DFT results

r2SCAN+rVV10 run on Sn2As2Te5 (space group P-3m1), -1.5% isotropic strain within the (0001) plane finished: unit-cell parameter a = 4.170 Å, unit cell dimension c = 17.56 Å, D_calc = 6.438 g cm⁻³, mean NN distance = 2.965 Å, smallest first-neighbour distance of arsenic = 2.834 Å, longest As–neighbour distance in the first coordination sphere = 3.028 Å
PET-OMat-S (machine-learned potential) run on B5Al2Sb7 (space group I-4m2) finished: C44 = 43.41 GPa, ν (Hill average) = 0.260, Vickers hardness H_V from an empirical formula = 6.655 GPa, longitudinal wave velocity of the polycrystalline aggregate = 5.047 km s⁻¹, transverse elastic wave velocity in the polycrystal = 2.876 km s⁻¹, Debye temperature from elastic constants = 342.9 K